Calculated properties

Within HSE06 on r²SCAN geometries, wz-CdS (P6_3mc) with 2.78% Cl substitution on the S sublattice, 5.5×10²⁰ cm⁻³ (periodic doping, neutral charge state, lattice vectors held at pristine r2SCAN+rVV10 values, SOC off) (remark: not checked against measurements) is found to have an ε_F − ε_c for rigid undoped-host bands at matched electron concentration of 0.954 eV and a density of states at E_F with the host bands unperturbed and E_F shifted to give the same electron concentration of 1.2e+21 per eV per cm³.
ZnTe (F-43m) with Al replacing 1.56% of the Zn atoms (2.8×10²⁰ cm⁻³) (periodic doping, neutral charge state, lattice vectors held at pristine r2SCAN+rVV10 values, SOC off) was studied in LAK on r²SCAN geometries (remark: not checked against measurements; the sampled k-points may miss some valleys), where its Fermi level relative to the conduction band minimum of the undoped host at the same electron concentration with a jellium background equals 0.395 eV.